Computed values

compound	symmetry	case	method	result
SrGe4	#166	(10-11) facet	r2SCAN	surface formation energy 0.7 J/m²
TcAs4	P-1	-	HSE06	energy released on O2 uptake 3.92 eV per molecule; gravimetric O2 uptake in the first step 6.0 %
PdGeS3	Pbam	-	HSE06 with spin-orbit coupling	difference between the direct and fundamental band gaps (HSE06+SOC) 0.28 eV; SOC-induced band gap narrowing (HSE06) 0.00 eV
CaHg3As6O18Br2	P1	-	r2SCAN	formation enthalpy -1.3 eV/atom
Hf3P4	#123	-	r2SCAN+rVV10	net spin moment 0.0 μB/atom
ZrNiMgO4	#51	-	r2SCAN+U	V/N 11 Å³ per atom
BaTaCu2As3	C2	-	r2SCAN	net spin moment 0.0 μB/atom
SnCuOF7	#12	-	r2SCAN+rVV10	V/N 14 Å³ per atom
Fe11O16	P2/m	-	r2SCAN+U	formation enthalpy -1.7 eV/atom
Mg3Ca4H14	#189	(10-10) facet	r2SCAN	surface formation energy 0.7 J/m²
LiK2Sb3O9	#147	-	r2SCAN	calculated density 4.68 g/cm³; energy relative to competing phases 19 meV atom⁻¹; energy of cohesion 4.19 eV/atom
MnCoBO5	#186	-	r2SCAN+U	net spin moment 0.0 μB/atom
Cu3GeSi2O9	#51	transition: Néel	r2SCAN+U fit to orders, Monte Carlo	T_N (fit to magnetic configurations) 16 K
NbTaIrO7	#33	-	r2SCAN+rVV10	calculated smallest valence-to-conduction band separation at the same k-point 0.49 eV
Sn4Pd5Co2Sc4	#111	-	r2SCAN	calculated density 8.11 g/cm³; energy relative to competing phases 20 meV atom⁻¹; energy of cohesion 4.68 eV/atom; N(EF) 0.34 per eV per atom
MnGeSi2N5	#14	-	r2SCAN	calculated density 4.15 g/cm³; energy relative to competing phases 33 meV atom⁻¹; energy of cohesion 5.30 eV/atom